DFT results

DFT-HSE06 predicts that Ca on Al's site next to Zr on Al's site in alpha-Al2O3 [R-3c] (charge +2, spin 1, about C1 symmetry, nucleus: Ca with 6 O at 2.06 to 2.37 Å, part of the defect, 4.08 Å from the atom with the most spin) has a quadrupole coupling constant e²qQ/h of ⁴³Ca of 4.61 MHz, a η of 0.83, a net spin within the atom's Voronoi cell of 0.030 electrons, a l = 0 projected spin population in the atom's PAW sphere of 0.008 electrons, a Np↑ − Np↓ in the atom's PAW sphere of 0.010 electrons and a d-projected spin magnetization within the atom's PAW sphere of 0.018 electrons.